Within r2SCAN ΔSCF, the S–Al complex (SO–AlSi) in quartz (silica) (space group P3₂21) (charge +1, atom: S with 1 O at 1.79 Å and 1 Si at 2.18 Å, part of the defect) (remark: such values missed their lab check, which had only other elements) is found to have a core-level S 2p binding-energy shift (relative to S on O's site at charge 0) of 2.75 eV, an initial-state part of the S 2p shift (relative to S on O's site at charge 0) of 2.85 eV and a final-state (screening) part of the S 2p shift (relative to S on O's site at charge 0) of -0.10 eV.
splitting off of C from adsorbed CH₂C, leaving adsorbed CH₂, on Si-terminated tetragonal WSi₂(112) was studied in harmonic transition-state theory on rev-vdW-DF2 (remark: this method missed its lab check on barriers; the surface itself rearranges; the saddle has no imaginary mode on a rigid slab; the saddle is mainly another motion than the bond's breaking), where its log10 of the forward rate constant in s⁻¹ (200 °C) equals 0.8, its log10 of the forward rate constant in s⁻¹ (300 °C) equals 2.9, its log10 of the forward rate constant in s⁻¹ (400 °C) equals 4.5 and its log10 of the backward rate constant in s⁻¹ (300 °C, per site at unit coverages) equals 8.0.